Calculated properties

r2SCAN+rVV10 predicts that a shorted capacitor of polar (Pca21) ZrO2 (111) between Ru(0001) electrodes (6 cation planes thick, hcp Ru strained to fit the film, abrupt single-domain model, polarization counted from cubic fluorite, with 1/2 O removed and 1/2 F added for each outermost cation at its top interface, polarized away from the top interface, at the interface that the polarization points away from) (remark: not checked against measurements) has an areal density of contacts from the film's Zr to the electrode's Ru of 28.4 per nm², a shortest length of contacts from the film's Zr to the electrode's Ru of 2.91 Å and a mean length of contacts from the film's Zr to the electrode's Ru of 3.41 Å.
r2SCAN+rVV10 predicts that a short-circuited RuAl(110)/Hf0.5Zr0.5O2(001)/RuAl(110) capacitor with a ferroelectric Pca2_1 film (8 cation planes thick, ordered alloy, CsCl-type RuAl strained to fit the film, abrupt single-domain model, polarization counted from cubic fluorite, with 1/2 F added for each outermost cation at its top interface, polarized toward the top interface, at the interface that the polarization points toward) (remark: not checked against measurements) has an areal density of contacts from the film's Zr to the electrode's Ru of 7.6 per nm², a shortest length of contacts from the film's Zr to the electrode's Ru of 2.78 Å, a mean length of contacts from the film's Zr to the electrode's Ru of 3.22 Å, an areal density of contacts from the film's Hf to the electrode's Ru of 7.6 per nm², a shortest length of contacts from the film's Hf to the electrode's Ru of 2.89 Å and a mean length of contacts from the film's Hf to the electrode's Ru of 3.22 Å.